First-principles data

compound	symmetry	method	energy difference ΔE with respect to the R3c phase [meV per atom]
lithium tantalate (LiTaO3)	P4/mbm	MACE-MPA-0 (machine-learned potential)	92.26